DFT results

crystal, case, functional, remark, shortest bond from adsorbate F to surface Zr [Å], shortest bond from adsorbate W to surface O [Å], "shortest hydrogen bond (O-H···F, from the surface's H to the acceptor) [Å]", largest change in W-F bond length on adsorption [Å]
"WF6 bound to hydroxylated monoclinic ZrO2(001), areal density of bridging OH 7.5/nm²", "undissociated, 0.93 molecules/nm²", r2SCAN+rVV10, "at best metastable, as a reacted form is lower in r2SCAN+rVV10", 2.21, 1.91, 1.68, 0.234